Calculated properties

At the r2SCAN meta-GGA level, Al3In2As3P2 [R3m] (-1% equibiaxial strain in (0001)) shows a calculated direct gap Eg,dir of 1.899 eV.

At the B3PW91 level, Sn3ZrS6Se2 [C2/m] shows a calculated direct gap Eg,dir of 1.588 eV.

At the OFR2 level, GaCd2CuSe4 [I-4] shows a calculated direct gap Eg,dir of 0.278 eV.

At the r2SCAN+D4 level, Ga2SiS [I-42d] (+2% [100] uniaxial strain, lateral dimensions fixed) shows a calculated direct gap Eg,dir of 1.790 eV.

Measurements on HfO2 (phase not stated) find a smallest direct gap of 5.9 eV. At the r2SCANh level, HfO2 (hafnium oxide) [Pca21] shows a calculated direct gap Eg,dir of 6.014 eV.

According to PBEsol+D3(BJ), Al2InPAs2 [Imm2] (P = 2 GPa) has a calculated direct gap Eg,dir of 1.657 eV.

At the r2SCAN meta-GGA level, CsLi5Bi2 [P3m1] shows a calculated direct gap Eg,dir of 0.185 eV.

According to GFN1-xTB (tight binding), Si5C [Imm2] (P = 3 GPa) (remark: doubtful: the gap is so narrow that the bands may be crossed or inverted) has a calculated direct gap Eg,dir of 0.110 eV.